Calculated properties

Formula, Space group, Theory, Result, measured
LiNbO3-type magnesium titanate, R3c, DFT (r2SCAN), lattice thermal conductivity along a at 300 K by the Boltzmann equation in r2SCAN 12.62 W/(m K); lattice thermal conductivity along b at 300 K by the Boltzmann equation in r2SCAN 12.62 W/(m K); lattice thermal conductivity along c at 300 K by the Boltzmann equation in r2SCAN 12.27 W/(m K); free path beyond which half of the heat is carried at 300 K by the Boltzmann equation in r2SCAN 32.0 nm; mean lattice thermal conductivity with one isotope of each element at 300 K by the Boltzmann equation in r2SCAN 12.66 W/(m K); share of the heat-carrying phonons' scattering that is by four-phonon collisions at 300 K by the Boltzmann equation in r2SCAN 3.9 %, "MgTiO3 (R-3): thermal conductivity = 6.7 W/(m K) (ceramic, 298 K, 1.7% porosity)"
ordered Mg0.25Zn0.75S, P-43m, r2SCAN+rVV10, formation energy -1.13 eV per atom, -